Simulation summary

[DFT-r2SCAN] K2Na2Cu4Te3Se in Cm: volume = 25.1 Å³ per atom